{"formula": "3R-copper aluminum oxide", "case": "Cr_Al, 1/16 substitution", "xc": "PBEsol+DMFT", "largest local d moment surviving at long times in the paramagnet [Bohr magnetons]": 2.934, "largest instantaneous d-shell magnetic moment [Bohr magnetons]": 3.068}
{"formula": "Ti4N3", "sg": "I4/mmm", "case": "(100) facet, t_film = 4.2 Å", "xc": "r2SCAN+D3(BJ)", "theoretical E_gap [eV]": 0.0}
{"formula": "Hf2AgCu", "sg": "P4mm", "xc": "r2SCAN meta-GGA", "lattice constant a [Å]": 3.340, "lattice constant c [Å]": 6.462, "ρ [g cm⁻³]": 12.17, "mean nearest-neighbour distance [Å]": 2.791, "minimum atomic pair distance r_min [Å]": 2.745}
{"formula": "MnSb2 (manganese diantimonide)", "sg": "Pa-3", "case": "(001) facet, t_film = 12.9 Å", "xc": "HSE06 hybrid DFT", "electronic density of states near the Fermi level (within about 0.2 eV) [states/eV per atom]": 0.253, "spin polarisation in the vicinity of the Fermi level [%]": 11.23, "largest on-site spin moment [Bohr magnetons]": 3.872}
{"formula": "LaCoPdP2", "case": "(110) film, t_film ≈ 8 Å, surface ∥ parent {100}_tet, Ni replacing the outermost Co", "xc": "DFT (PBEsol)", "E_vac − EF [eV]": 4.0}
{"formula": "RhPd4Pt4", "sg": "Cm", "xc": "vdW-DF-C09", "electronic density of states near the Fermi level (within about 0.4 eV) [states/eV per atom]": 1.673}
{"formula": "In2PbF4", "sg": "I4/mmm", "case": "sheet, 3 layers", "xc": "DFT-LDA", "energy of cleavage [J/m2]": 0.5}
{"formula": "Rh3PtGa2", "sg": "P2/m", "case": "v_Pt⁰, supercell of 24 atoms", "xc": "r2SCAN meta-GGA", "electronic density of states near the Fermi level (within about 0.4 eV) [states/eV per atom]": 0.704}
{"formula": "Ti2TaWAl8", "sg": "Pm", "xc": "GAM", "cell volume per atom [Å³ per atom]": 15}
{"formula": "La2Pd5Ge2", "sg": "P4/mmm", "xc": "r2SCAN meta-GGA", "lattice constant a [Å]": 4.376, "lattice constant c [Å]": 9.000}
{"formula": "Sn2Ge3Se2Te3", "sg": "R3m", "case": "(11-20) facet, t_film = 4.2 Å", "xc": "DFT (PBEsol)", "ionisation energy [eV]": 4.6}
{"formula": "B5As3Sb2", "sg": "C2", "xc": "r2SCAN meta-GGA", "theoretical direct gap Eg,dir [eV]": 2.078}
{"formula": "WVS3Te", "sg": "P3m1", "case": "As substituting for S (site 5 of 6), 1 in 18", "xc": "HSE12", "remark": "doubtful: the run may have ended in a false, metastable or unconverged electronic or spin state", "M_tot per cell [Bohr magnetons]": 3.043}
{"formula": "MnP-type nickel monosilicide", "sg": "Pnma", "case": "(001) facet, t_film = 8.3 Å", "xc": "DFT (PBEsol)", "electronic density of states near the Fermi level (within about 0.2 eV) [states/eV per atom]": 0.452}
{"formula": "TlSbF6", "sg": "C2/m", "case": "(100) surface, 15.3 Å film", "xc": "DFT (PBEsol)", "ionisation energy [eV]": 8.6}
{"formula": "KSb2Se4", "sg": "P-1", "case": "S_Se (site 1 of 4), 1/16 substitution", "xc": "HSE06 hybrid DFT", "theoretical largest Eg near the Fermi energy [eV]": 1.548, "theoretical occupied-unoccupied gap [eV]": 1.548}
{"formula": "HgGa2Se2", "sg": "C2/m", "case": "(010) facet, t_film = 5.6 Å", "xc": "HSE06 hybrid DFT", "remark": "doubtful: it includes the strain energy of another functional's geometry", "γ_surf [J/m2]": 0.5}
{"formula": "Co2Pt2Ni3", "sg": "I4/mmm", "xc": "r2SCAN meta-GGA", "lattice constant a [Å]": 2.645, "lattice constant c [Å]": 24.29, "ρ [g cm⁻³]": 13.37, "mean nearest-neighbour distance [Å]": 2.490, "minimum atomic pair distance r_min [Å]": 2.429}
{"formula": "Rh5PtAl6", "sg": "C2/m", "xc": "DFT-LDA", "electronic density of states near the Fermi level (within about 0.4 eV) [states/eV per atom]": 0.339}
{"formula": "L12 MnNi3", "sg": "Pm-3m", "case": "(311) surface, 6.3 Å film", "xc": "DFT (PBEsol)", "electronic density of states near the Fermi level (within about 0.2 eV) [states/eV per atom]": 1.327, "spin polarisation in the vicinity of the Fermi level [%]": -22.08, "largest on-site spin moment [Bohr magnetons]": 3.742}
{"formula": "HfZrIr4", "sg": "F-43m", "xc": "r2SCAN meta-GGA", "formation energy per atom [eV atom⁻¹]": -0.7}
{"formula": "RhAl6Ge2", "sg": "P31m", "case": "Rh_Ge⁰, supercell of 54 atoms", "xc": "OFR2", "electronic density of states near the Fermi level (within about 0.4 eV) [states/eV per atom]": 0.265}
{"formula": "HfNb7Al2C6", "sg": "P3m1", "case": "Hg_Al (next to 6 Al and 6 Nb), dopant: Hg, 12.5%", "xc": "r2SCAN meta-GGA", "lattice constant a [Å]": 3.155, "lattice constant c [Å]": 24.50, "mean dopant-site bond length (CN = 12) [Å]": 3.049, "relative variation of the volume per atom [%]": 0.468}
{"formula": "NiAgCu2Al6", "sg": "P3m1", "case": "Mn_Ni, 1/4 substitution", "xc": "r2SCAN+rVV10", "remark": "doubtful: it includes the strain energy of another functional's geometry", "ΔE_sub [eV]": 0.9}